Calculated properties

Within HSE06 hybrid DFT, a near-interface V_C at the polar faces of 4H-SiC under nitrided SiO$_2$ (5.8 Å into the 4H-SiC from interface 2, the C face, (000-1), of 4H-SiC against nitrided SiO2, at a site bonded to 4 Si) (remark: one site in one model) is found to have a net spin magnetic moment in charge state +1 of 1 Bohr magnetons, a shortest Si···Si separation across the vacancy, charge state +1 of 2.94 Å and a Hirshfeld spin population of the most spin-polarized atom, Si, charge state +1 of 0.19 Bohr magnetons.